Task: estimate the r2SCAN+rVV10 result for tetragonal In2CuAsS2 in I-4m2.
Answer: Wulff shape elongation 1, particle flatness (Wulff model) 1.62, relative area of the most exposed facet family in the Wulff construction 42 %, Wulff-averaged surface energy 0.59 J/m², ΔEf (5 nm particle) -0.394 eV atom⁻¹ and particle sphericity from the Wulff construction 0.89

Q: What does r2SCAN+rVV10 give for trigonal Bi2Hg in P-3m1?
A: The Wulff shape elongation is 1, the particle flatness (Wulff model) is 1.18, the relative area of the most exposed facet family in the Wulff construction is 40 %, the Wulff-averaged surface energy is 0.44 J/m², the ΔEf (5 nm particle) is 0.170 eV atom⁻¹ and the particle sphericity from the Wulff construction is 0.94.

Q: What does r²SCAN give for hexagonal Mo4Zr9B in P6_3/mmc?
A: The Wulff shape elongation is 1.09, the particle flatness (Wulff model) is 1, the relative area of the most exposed facet family in the Wulff construction is 19 %, the Wulff-averaged surface energy is 2.13 J/m², the ΔEf (5 nm particle) is 0.187 eV atom⁻¹ and the particle sphericity from the Wulff construction is 0.98.

Q: What does r²SCAN give for tetragonal CdMnSb in P4/nmm?
A: The Wulff shape elongation is 1, the particle flatness (Wulff model) is 1.08, the relative area of the most exposed facet family in the Wulff construction is 49 %, the Wulff-averaged surface energy is 0.551 J/m², the ΔEf (5 nm particle) is -0.020 eV atom⁻¹ and the particle sphericity from the Wulff construction is 0.93.

Task: estimate the r2SCAN+rVV10 result for tetragonal W7Ti in P4/mmm.
Answer: Wulff shape elongation 1, particle flatness (Wulff model) 1, Wulff-averaged surface energy 3.90 J/m², ΔEf (5 nm particle) 0.413 eV atom⁻¹ and particle sphericity from the Wulff construction 0.96

Task: estimate the r²SCAN result for Y2V2O7 in Fd-3m.
Answer: Wulff shape elongation 1, particle flatness (Wulff model) 1, Wulff-averaged surface energy 0.961 J/m² and ΔEf (5 nm particle) -3.156 eV atom⁻¹

Q: What does r2SCAN+rVV10 give for monoclinic Ce3CaSe4 in C2/m?
A: The Wulff shape elongation is 1.01, the particle flatness (Wulff model) is 1.01, the Wulff-averaged surface energy is 0.711 J/m², the ΔEf (5 nm particle) is -1.981 eV atom⁻¹ and the particle sphericity from the Wulff construction is 0.81.

Task: estimate the r²SCAN result for LiFeAs in P4/nmm.
Answer: Wulff shape elongation 1, particle flatness (Wulff model) 2.42, relative area of the most exposed facet family in the Wulff construction 45 %, Wulff-averaged surface energy 0.654 J/m², ΔEf (5 nm particle) -0.398 eV atom⁻¹ and particle sphericity from the Wulff construction 0.82

Q: What does r²SCAN give for Ta4Sn in C2/m?
A: The Wulff shape elongation is 1.09, the particle flatness (Wulff model) is 1.087, the relative area of the most exposed facet family in the Wulff construction is 24 %, the Wulff-averaged surface energy is 1.97 J/m², the ΔEf (5 nm particle) is 0.330 eV atom⁻¹ and the particle sphericity from the Wulff construction is 0.94.

Task: estimate the r²SCAN result for rhombohedral Lu4Ba3O9 in R3.
Answer: Wulff shape elongation 1.04 and particle sphericity from the Wulff construction 0.921

Task: estimate the r²SCAN result for tetragonal AgZr2 in I4/mmm.
Answer: Wulff shape elongation 1, particle flatness (Wulff model) 1.24, relative area of the most exposed facet family in the Wulff construction 39.5 %, Wulff-averaged surface energy 1.66 J/m², ΔEf (5 nm particle) 0.180 eV atom⁻¹ and particle sphericity from the Wulff construction 0.95

Q: What does r2SCAN+rVV10 give for tetragonal In4Sr in I4/mmm?
A: The Wulff shape elongation is 1.08, the particle flatness (Wulff model) is 1, the relative area of the most exposed facet family in the Wulff construction is 56 %, the Wulff-averaged surface energy is 0.60 J/m², the ΔEf (5 nm particle) is -0.267 eV atom⁻¹ and the particle sphericity from the Wulff construction is 0.94.

Q: What does r²SCAN give for orthorhombic Sc4C5 in Pbam?
A: The Wulff shape elongation is 1.21, the particle flatness (Wulff model) is 1.25, the relative area of the most exposed facet family in the Wulff construction is 53 %, the Wulff-averaged surface energy is 1.339 J/m², the ΔEf (5 nm particle) is -0.400 eV atom⁻¹ and the particle sphericity from the Wulff construction is 0.88.

Q: What does r²SCAN give for trigonal YLa2O3 in P-3m1?
A: The Wulff shape elongation is 1, the particle flatness (Wulff model) is 1.049, the relative area of the most exposed facet family in the Wulff construction is 57 %, the Wulff-averaged surface energy is 0.98 J/m², the ΔEf (5 nm particle) is -2.955 eV atom⁻¹ and the particle sphericity from the Wulff construction is 0.92.

Task: estimate the r²SCAN result for hexagonal SnY3N2 in P6_3/mmc.
Answer: Wulff shape elongation 1.53, particle flatness (Wulff model) 1, relative area of the most exposed facet family in the Wulff construction 42 %, Wulff-averaged surface energy 1.29 J/m², ΔEf (5 nm particle) -1.344 eV atom⁻¹ and particle sphericity from the Wulff construction 0.92

Task: estimate the r²SCAN result for rhombohedral Hf4C3N in R-3m.
Answer: Wulff shape elongation 1, particle flatness (Wulff model) 1, relative area of the most exposed facet family in the Wulff construction 98 %, Wulff-averaged surface energy 1.814 J/m², ΔEf (5 nm particle) -1.134 eV atom⁻¹ and particle sphericity from the Wulff construction 0.81

Q: What does r²SCAN give for LaCoGe in P4/nmm?
A: The Wulff shape elongation is 1, the particle flatness (Wulff model) is 2.362, the Wulff-averaged surface energy is 0.75 J/m² and the ΔEf (5 nm particle) is -0.445 eV atom⁻¹.

Task: estimate the r²SCAN result for Y4InN3 in P63/mmc.
Answer: Wulff shape elongation 1.1, particle flatness (Wulff model) 1, Wulff-averaged surface energy 1.45 J/m², ΔEf (5 nm particle) -1.392 eV atom⁻¹ and particle sphericity from the Wulff construction 0.948

Task: estimate the r²SCAN result for tetragonal Cu4Pt5 in I4/mmm.
Answer: Wulff shape elongation 1.02, particle flatness (Wulff model) 1, Wulff-averaged surface energy 1.706 J/m², ΔEf (5 nm particle) 0.071 eV atom⁻¹ and particle sphericity from the Wulff construction 0.93

Task: estimate the r2SCAN+rVV10 result for Ba3Sr4O7 in Immm.
Answer: Wulff shape elongation 1.04, particle flatness (Wulff model) 1, relative area of the most exposed facet family in the Wulff construction 67 %, Wulff-averaged surface energy 0.61 J/m², ΔEf (5 nm particle) -2.809 eV atom⁻¹ and particle sphericity from the Wulff construction 0.81

Q: What does r²SCAN give for monoclinic Y4BaSi5O17 in P2_1/m?
A: The Wulff shape elongation is 1.12, the particle flatness (Wulff model) is 1, the ΔEf (5 nm particle) is -3.324 eV atom⁻¹ and the particle sphericity from the Wulff construction is 0.912.

Q: What does r2SCAN+rVV10 give for cubic GeSi7 in P-43m?
A: The Wulff shape elongation is 1, the particle flatness (Wulff model) is 1, the Wulff-averaged surface energy is 1.61 J/m², the ΔEf (5 nm particle) is 0.258 eV atom⁻¹ and the particle sphericity from the Wulff construction is 0.96.

Q: What does r²SCAN give for α-AlTi3C2?
A: The Wulff shape elongation is 1.06, the particle flatness (Wulff model) is 1, the relative area of the most exposed facet family in the Wulff construction is 41 %, the Wulff-averaged surface energy is 2.26 J/m², the ΔEf (5 nm particle) is -0.648 eV atom⁻¹ and the particle sphericity from the Wulff construction is 0.91.

Q: What does r²SCAN give for Sc3SnB in Pm-3m?
A: The Wulff shape elongation is 1, the particle flatness (Wulff model) is 1, the relative area of the most exposed facet family in the Wulff construction is 52 %, the Wulff-averaged surface energy is 1.537 J/m², the ΔEf (5 nm particle) is -0.438 eV atom⁻¹ and the particle sphericity from the Wulff construction is 0.93.